DFT results

According to r²SCAN, Zn2Si2PAs3 (space group C2) (+3% biaxial strain in the (001) plane) has an energy relative to the unstrained cell of 17.84 meV/atom and a mean in-plane stress, positive in tension of 4.414 GPa.

At the LDA level, trigonal Ga3InTe2S2 (space group P3m1) (+1.12% shear, axes [1-100] and [11-20]) shows an energy relative to the unstrained cell of 0.217 meV/atom and a shear stress of 0.277 GPa.

At the r²SCAN level, zinc-blende beryllium selenide (+1.5% shear, axes [001] and [110]) shows an energy relative to the unstrained cell of 0.849 meV/atom and a shear stress of 1.049 GPa.

According to r²SCAN, BaCaZnBi2 (space group Cmc21) (+1% biaxial strain in the (001) plane) has an energy relative to the unstrained cell of 1.783 meV/atom and a mean in-plane stress, positive in tension of 0.852 GPa.